Q: What does r2SCAN+rVV10 give for the reaction H2 → H* + H* (dissociative adsorption) on adsorbate-free InP(110) (1.47 nm² surface cell)?
A: The product-state bond length of the newly formed H–P bond is 1.42 Å and the product-state bond length of the newly formed H–In bond is 1.72 Å.